{"formula": "the reaction CH2CN* → CHCN* + H* on N/Ti-terminated TiN(100)", "xc": "rev-vdW-DF2", "remark": "this method missed its lab check", "energy barrier for the surface reaction from the adsorbed initial state [eV]": 1.76}
{"formula": "dissociation of adsorbed CH₃C(O)CHC(CH₂)O into adsorbed CH₃C(O)CHCCH₂ and O on the Al/Sc-terminated Al₃Sc(111) surface", "xc": "rev-vdW-DF2", "remark": "this method missed its lab check", "energy barrier for the surface reaction from the adsorbed initial state [eV]": 0.46}
{"formula": "reaction Ti(CH3NCH2)(N(CH3)2)3* → Ti(N(CH3)2)3* + CH3NCH2* on Al-terminated Al3Ti(110)", "xc": "optB88-vdW//rev-vdW-DF2", "remark": "the same calculation in rev-vdW-DF2 missed its lab check; the barrier may be too low, as DFT didn't follow the whole path", "energy barrier for the surface reaction from the adsorbed initial state [eV]": 0.63}
{"formula": "surface reaction CH₂CH(ads) → CH₂C(ads) + H(ads) on the Mo/N-terminated (001) plane of β-Mo₂N", "xc": "r²SCAN+rVV10//rev-vdW-DF2", "remark": "the same calculation in rev-vdW-DF2 missed its lab check", "energy barrier for the surface reaction from the adsorbed initial state [eV]": 0.08}
{"formula": "decomposition SiCl₂F₂* → SiCl₂F* + F* over Si-terminated IrSi(011), indexed with b < a < c", "xc": "RPBE//rev-vdW-DF2", "remark": "further bonds break past the saddle; the reactant is unbound in this method, so this means little", "energy barrier for the surface reaction from the adsorbed initial state [eV]": 1.06}
{"formula": "SiCl₃F* ⟶ SiCl₂F* + Cl* dissociation on the mixed Ru/Si-terminated (110) facet of RuSi (CsCl type)", "xc": "rev-vdW-DF2", "remark": "this method missed its lab check; DFT didn't follow the whole path", "energy barrier for the surface reaction from the adsorbed initial state [eV]": 0.61, "ETS − E(gas-phase reactant) [eV]": 0.21}
{"formula": "the reaction Ru(PhEt)(chd)* → Ru(cyclo[CH2CHCHCHCHCH])(PhEt)* + H* on Ru(0001) precovered with 10.1 H per nm²", "case": "1.59 nm² cell, PhEt: ethylbenzene, chd: 1,3-cyclohexadiene", "xc": "RPBE//rev-vdW-DF2", "remark": "the search may have missed a lower arrangement of the layer; the reactant is unbound in this method, so this means little", "energy barrier for the surface reaction from the adsorbed initial state [eV]": 0.71}
{"formula": "CH₂C(CH)OH* → CH₂COH* + CH* on Ir(111)", "xc": "RPBE//rev-vdW-DF2", "energy barrier for the surface reaction from the adsorbed initial state [eV]": 0.56}
{"formula": "reaction Rh(acac)(cod)* → Rh(cod)* + acac* on Rh(111) precovered with 5.7 NH per nm²", "case": "1.57 nm² cell, acac: acetylacetonate, cod: 1,5-cyclooctadiene", "xc": "rev-vdW-DF2", "remark": "this method missed its lab check on clean surfaces' barriers", "energy barrier for the surface reaction from the adsorbed initial state [eV]": 1.07, "ETS − E(gas-phase reactant) [eV]": -0.22}
{"formula": "reaction SiClI2* → SiClI* + I* on Si-terminated ZrSi2(021) (axes c < a < b)", "xc": "r²SCAN+rVV10//rev-vdW-DF2", "remark": "the same calculation in rev-vdW-DF2 missed its lab check", "energy barrier for the surface reaction from the adsorbed initial state [eV]": 0.35}
{"formula": "the reaction Si(CH3)2(N(C(CH3)(NCH3))(CH3))* → Si(CH3)(N(C(CH3)(NCH3))(CH3))* + CH3* on Cu(111)", "xc": "optB88-vdW//rev-vdW-DF2", "remark": "the same calculation in rev-vdW-DF2 missed its lab check", "energy barrier for the surface reaction from the adsorbed initial state [eV]": 1.40}
{"formula": "reaction AlH3(N(CH3)3)* → AlH3* + N(CH3)3* on Al-terminated θ-CuAl2(001) precovered with 21.9 Cu per nm²", "case": "surface cell area 1.46 nm²", "xc": "RPBE//rev-vdW-DF2", "remark": "the surface itself rearranges; the layer rearranges into a lower form than its reference; an adsorbed state may be short-lived; it may split as it lands; the layer has a lower arrangement that the search missed; the barrier may be far too high, as the path may not begin at the reactant's lowest pose; counts from the reactant's rearranged layer; the top may be too high, as its layer is in a higher form than the reactant's; the layer is metastable", "energy barrier for the surface reaction from the adsorbed initial state [eV]": 1.67}
{"formula": "Cl atom transfer from adsorbed SiClF to the Si-terminated TaSi₂(101̄2) surface, leaving SiF*", "xc": "rev-vdW-DF2", "remark": "this method missed its lab check; the saddle is mainly another motion than the bond's breaking", "energy barrier for the surface reaction from the adsorbed initial state [eV]": 0.29}
{"formula": "SiI₂N(CH₃)₂* → SiIN(CH₃)₂* + I* on the Si-terminated tetragonal WSi₂(112) surface", "xc": "r²SCAN+rVV10//rev-vdW-DF2", "remark": "the same calculation in rev-vdW-DF2 missed its lab check", "energy barrier for the surface reaction from the adsorbed initial state [eV]": 0.06}
{"formula": "Ta(CH₃)(NH)Cl₂* dissociation to Ta(CH₃)NCl₂* + H* over ε-TaN(101̄1) with N termination", "xc": "RPBE//rev-vdW-DF2", "remark": "the barrier may be far too high, as the path may not begin at the reactant's lowest pose", "energy barrier for the surface reaction from the adsorbed initial state [eV]": 1.36}
{"formula": "reaction MoH2(Cp)* → MoH2* + (Cp)* on Si-terminated Mo3Si(110)", "xc": "r²SCAN+rVV10//rev-vdW-DF2", "remark": "the same calculation in rev-vdW-DF2 missed its lab check", "energy barrier for the surface reaction from the adsorbed initial state [eV]": 2.59}